Simulation summary

[HSE06 ΔSCF on r2SCAN+rVV10 geometries] clean α-Al₂O₃(0001), surface Al atom (bonded to 3 O and H; 0.4 Å above the adsorbate-free surface's top heavy atom) beside intact adsorbed SiH2I2, adsorbed at a surface density of 0.73 × 10¹⁴ per cm² (remark: its lab check passed, but had no case like this; at best metastable, as a reacted form is lower): binding energy offset of the aluminum 2p3/2 photoemission peak from the substrate's own peak = 0.56 eV